First-principles data

DFT-PBEsol gives pseudobrookite ferric titanate (compare: mixture) a band gap in PBEsol of 0.56 eV. In the lab, it shows a band gap of 2.1 eV.

DFT-PBEsol gives half-Heusler ScPtSb (compare: mixture) a band gap in PBEsol of 0.67 eV.

DFT-PBEsol predicts that SmZn5 [P6/mmm] (compare: unasked) (remark: 4f levels left out) has a band gap in PBEsol of 0.00 eV.

DFT-PBEsol predicts that the barium chromium protactinium oxide Ba<sub>2</sub>CrPaO<sub>6</sub> [P4/mbm, No. 127] (compare: structure) has a band gap in PBEsol of 1.16 eV.

DFT-PBEsol predicts that lithium ozonide [Imm2, No. 44] (compare: mixture) has a band gap in PBEsol of 0.55 eV.

DFT-PBEsol predicts that the U-Mo-Ir compound UMo<sub>4</sub>Ir<sub>15</sub> [R-3m, No. 166] (compare: mixture) has a band gap in PBEsol of 0.00 eV.

DFT-PBEsol predicts that potassium hexafluoroniobate [P-31c, No. 163] (compare: structure) has a band gap in PBEsol of 5.69 eV.